DFT results

Compound; Case; Method; Remark; F-Sn ICOHP (avg.), added F attached to 1 Sn [eV]; Mean F-Sn bond order (ICOBI) for added F bonded to 1 Sn
rutile SnO2(110) pre-fluorinated to 4.7 terminal and 4.7 bridging F per nm², with 3.1 HF per nm² subsequently adsorbed; 1.29 nm² supercell; r2SCAN+rVV10; "a rebuilt layer, which a real surface needn't reach; from a provisional projection; sensitive to the slab's thickness"; -6.36; 0.65